Q: What does LDA on r2SCAN+rVV10 geometries give for a free-standing (010) film of 8 cation layers cut from polar orthorhombic (Pca21) HfO2 (polar axis c, with 2 H2O taken up on each face per 26 Å² cell) (remark: not checked against measurements)?
A: The energy with respect to the bulk monoclinic (P21/c) phase and isolated H₂O at 0 K is -53.3 meV per cation and the parent bulk phase energy with the monoclinic (P21/c) bulk set to zero is 48.6 meV per cation.